Calculated properties

bare (110) face of AlAs, reaction H2Se(g) → SeH* + H* (dissociative adsorption; SeH goes to the Al atom and H to the As atom) at two bonded surface atoms (bare Al and bare As), calculated in a cell of 1.36 square nanometers | HSE06-D3(BJ)//r2SCAN+rVV10 (remark: not checked against measurements) | adsorption energy before reaction (negative if bound) -1.22 eV | reaction energy (from the separated reactants to the product) -1.53 eV
InAs (indium monoarsenide) (space group F-43m), tensile loading in the [221] direction, uniaxial stress state | RPBE | true tensile stress (at 1% tensile strain) 0.71 GPa | true tensile stress (at 2.5% tensile strain) 1.71 GPa | true tensile stress (at 5% tensile strain) 3.26 GPa | true tensile stress (at 7.5% tensile strain) 4.60 GPa | true tensile stress (at 10% tensile strain) 5.73 GPa | true tensile stress (at 12.5% tensile strain) 6.60 GPa
Ir growth on Ir(100) by thermal ALD with alternating pulses of Ir(C$_2$H$_4$)$_2$(acac) and NH$_3$, doses: 10 Pa for 2 s then 100 Pa for 10 s, with 5 s purges, acac: acetylacetonate | a mean-field microkinetic model on r2SCAN+rVV10//rev-vdW-DF2 (worse than guessing on published processes) (remark: this model missed its lab check; the precursor already loosens a ligand as it lands; the model has no sink for the precursor's carbon, so any that stays limits growth; saturation is unsure, as dense layers rebuild the surface; no growth of Ir, with solid C favoured; that may be false, as this functional puts deposition too far uphill) | net Ir growth per cycle (100 °C) 0.00 atoms/nm² | net Ir growth per cycle (200 °C) 0.0091 atoms/nm² | net Ir growth per cycle (300 °C) 0.0089 atoms/nm²
BAs (F-43m) with Mg on 6.25% of the B sites (2.3×10²¹ cm⁻³), periodic array of neutral dopants, at the undoped r2SCAN lattice, no spin-orbit coupling | DFT (r2SCAN) (remark: not checked against measurements) | Fermi level below the valence band edge (undoped host with as many holes in rigid bands) 0.596 eV | density of states at the Fermi level (undoped host with as many holes in rigid bands) 6.4e+21 per eV per cm³